Q: What does GGA-PBEsol give for Mg_Al at the Σ5 (210)[001] STGB in L1₂ Al₃Sc (areal solute density 1/1.12 nm⁻²) (remark: not checked against measurements)?
A: The segregation energy from a substitutional site in bulk Al3Sc (negative if bound) (most stable site) is -0.18 eV.